DFT results

compound & system & functional & remark & ⁶⁷Zn quadrupole coupling constant (C_Q) [MHz] & asymmetry parameter of the nuclear quadrupole interaction \\
\hline
underdense amorphous InGaZnO4 of density 4.75 g/cm³ & Zn atom (bonded to 4 O; 3.97 Å from the defect) at an O vacancy (charge +2; the missing O was bonded to 1 In and 2 Ga; nearest metals In at 2.5 Å, Ga at 2.6 Å, Ga at 2.8 Å, Zn at 3.3 Å and Zn at 3.3 Å) & r²SCAN & such values missed their lab check; a learned potential made the glass & 25.6 & 0.44 \\